| Compound | Space group | Case | Functional | Result |
|---|---|---|---|---|
| michenerite (BiPdTe) | - | (201) slab | r2SCAN | E_vac − E_F 4.60 eV |
| ZrMoN2 | Pnma, no. 62 | - | r2SCAN | ΔH_f -1.28 eV atom⁻¹ |
| LiPdAu2O4 | P42/mmc, no. 131 | - | r2SCAN | density ρ 9.71 g/cm³; decomposition energy (negative if stable) 106 meV/atom; cohesive energy 3.59 eV atom⁻¹; DOS(E_F) 0.28 per eV per atom |
| InS | R-3m, no. 166 | - | r2SCAN+rVV10 | modulus of elasticity in shear 17 GPa; tensile modulus 43 GPa |
| Hf2TcAl | P4/mmm, no. 123 | - | r2SCAN | K_0 154 GPa |
| V2MoRu | Fm-3m, no. 225 | - | r2SCAN | elongation of the equilibrium crystal shape 1; equilibrium crystal shape (ECS) flatness 1; surface area fraction of the dominant form on the equilibrium crystal shape 44 %; mean surface energy of the equilibrium morphology 3.155 J m-2; 5 nm particle formation energy 0.025 eV atom⁻¹; sphericity (Wulff construction) 0.97 |
| WIr2 (100) | Pnma, no. 62 | - | r2SCAN | surface formation energy 3.30 J m-2 |
| Rh5B4 | P63/mmc, no. 194 | - | r2SCAN | net spin moment 0.00 μB/atom |
| In2SnS (110) | I-42d, no. 122 | - | r2SCAN+rVV10 | E_vac − E_VBM 4.77 eV |
| wurtzite CdSe | P63mc | - | the study of doping limits (r2SCAN+rVV10, against HSE06's band edges) | n-type Fermi-level pinning position below the conduction band edge -0.86 eV; p-type dopability limit above the valence band edge -0.22 eV; lower of the n-type and p-type doping limits -0.86 eV |
| CrSbO4 | Cmmm, no. 65 | face: (0 1 0), u: Cr 2.5 | r2SCAN+U with 2.5 eV on Cr | overpotential for the oxygen evolution reaction (OER) 0.20 V; ΔG(OH* → O*) 1.43 eV; OH adsorption free energy 1.42 eV |
| MoAlGe | P3212, no. 153 | - | r2SCAN | K_0 176 GPa |